DFT results

3C-SiC (F-43m) with Ga on 0.926% of the C sites (4.5×10²⁰ cm⁻³) (periodic array of neutral dopants, at the undoped r2SCAN lattice, no spin-orbit coupling) was studied in r²SCAN (remark: not checked against measurements), where its calculated mean energy of the majority-spin in-gap impurity band above the valence band maximum equals 0.80 eV, its calculated energy of the in-gap impurity band bottom in the majority-spin channel with respect to the valence band edge equals 0.73 eV, its calculated top of the majority-spin in-gap impurity band relative to the VBM equals 0.86 eV, its fractional occupancy f of the majority-spin impurity band within the gap equals 100 %, its Ga-projected weight of the in-gap impurity band (majority spin) equals 29 % and its fraction of the majority-spin in-gap impurity band localized on the nearest neighbors of Ga equals 23 %. arsenopyrite-type RhP₂ (space group P2₁/c) was studied in optB88-vdW//rev-vdW-DF2 (remark: not checked against measurements), where its heat of formation at 298 K from solid rhodium and black phosphorus, with harmonic phonons equals -0.649 eV atom⁻¹. Within r2SCAN+rVV10, benzene adsorbed on a free monolayer of MoS2 (coverage 0.72 per nm², intact) is found to have a min. nonbonded d(C···S), C in adsorbate, S in surface of 3.46 Å. Within r²SCAN, Rh (space group Fm-3m) (under a constant hydrostatic pressure of 4 GPa, in tension along [100], other stresses relaxed, stress and strain counted from the hydrostatic state) (remark: run without spin, though a magnetic state lies lower at the highest stress; past the first instability in r2SCAN) is found to have a true tensile stress σ at ε = 12.5% of 32.2 GPa, a true tensile stress σ at ε = 15% of 34.6 GPa, a true tensile stress σ at ε = 17.5% of 35.8 GPa, a true tensile stress σ at ε = 20% of 36.7 GPa, a true tensile stress σ at ε = 22.5% of 37.7 GPa and a true tensile stress σ at ε = 25% of 38.6 GPa. The reaction Si-O + HF → Si-F + H-O of one molecule with one Si-O bond in porous organosilica glass (SiCOH) with Me/Si = 2/3 (simulation cell: Si₂₇C₁₈O₄₅H₅₄) (at a typical Si–O–Si linkage of 133°, breaking bond 1.63 Å, target Si bonded to 3 O and 1 C, leaving O to 2 Si) was studied in r2SCAN on r2SCAN+rVV10 geometries (remark: the same calculation in r2SCAN+rVV10 missed its lab check on reaction energies; the glass is a bond-switching model), where its ΔrE relative to the infinitely separated molecule and glass, negative if exoergic equals -0.26 eV. An O atom (bonded to 2 In and 1 Zn; 3.45 Å from the defect) at interstitial H (charge -1; as H on metal; nearest metals Zn at 1.7 Å, Zn at 1.8 Å, In at 3.1 Å, In at 3.4 Å and Zn at 3.7 Å) in low-density non-crystalline InGaZnO₄ (mass density 5.24 g/cm³) was studied in LAK on r2SCAN geometries (remark: such values missed their lab check; a learned potential made the glass; the structure isn't a minimum in HSE06; usually not the lowest form at this charge; includes a lasting rearrangement of the glass; the sign means little, as η is near 1), where its ¹⁷O quadrupole coupling C_Q (eQV_zz/h) equals -4.37 MHz. Ru(PF2)(PF3) adsorbed on Ru(0001) was studied in rev-vdW-DF2 (remark: this method missed its lab check), where its formation energy relative to Ru(s), HF(g), PH₃(g) and H₂(g) equals -4.63 eV. Within optB88-vdW//rev-vdW-DF2, the reaction MoOCl4(g) + 4/3 (CH3)2NNH2(g) → Mo(s) + 4/3 CH3NCH2(g) + 2/3 N2(g) + 1/2 O2(g) + 4 HCl(g) (remark: this method missed its lab check, putting depositions too far uphill) is found to have a ΔE_elec of reaction of 4.13 eV, a reaction free energy at 200 °C with each gas at 1 bar of 0.74 eV, a reaction free energy at 300 °C with each gas at 1 bar of 0.14 eV and a reaction free energy at 400 °C with each gas at 1 bar of -0.45 eV. Within r2SCAN+rVV10, HNEtMe adsorbed on β-Si3N4(0001) with 6.0 NH2 and 6.0 NH per nm² (0.67 intact molecules per nm²) is found to have a surface distortion energy of 0.12 eV, an adsorbate preparation energy of 0.01 eV, an interaction energy of the strained adsorbate and surface in the distortion/interaction analysis of -0.57 eV and a dispersion component of the adsorption energy from the nonlocal correlation functional of -0.21 eV. Within r²SCAN, the complex formed by an O vacancy defect and a Zr vacancy defect in zircon-type ZrSiO₄ (charge -2, atom: O with 2 Si at 1.65 to 1.76 Å and 1 Zr at 2.35 Å, 4.2 Å from the defect) is found to have a ground-state Bader charge of O of -1.62 e and a change in O Bader charge relative to the perfect crystal of -0.14 e. Within ωB97X-D3(BJ), the gas-phase abstraction Ir(EtCp)(chd) + H → Ir(cyclo[CH2CHCHCHCHCH])(EtCp) + H2 (chd: 1,3-cyclohexadiene) is found to have a Hirshfeld stockholder charge on the first product's iridium atom of 0.15 e, a new H-H bond length (product 2) of 0.76 Å and a second-product Mayer bond order for the new H-H bond of 1.00. Within RPBE, an adsorbed V atom on the Si termination of C40 VSi₂(101̄0) (surface reconstructed within the as-cleaved cell, lowest-energy structure found) (remark: the same calculation in r2SCAN missed its lab check on pure metals' adatoms; its lowest form is Si vacancy plus Si adatom plus V adatom; a lower path may exist; uses lower magnetic states in which it wasn't relaxed; this form of the face wouldn't be stable in equilibrium; the path runs obliquely to this direction) is found to have a migration energy along [010] of 1.52 eV, an activation energy for diffusion along [010] (formation + migration), stoichiometric crystal at 300 °C of 2.40 eV, a relative saddle energy (path ∥ [010], unreconstructed defect taken as zero) of 1.40 eV, a migration barrier across [010] of 1.52 eV, an Arrhenius activation energy for diffusion (formation + migration) at right angles to [010], stoichiometric material at 300 °C of 2.40 eV and a TS energy across [010] relative to the unreconstructed defect of 1.40 eV.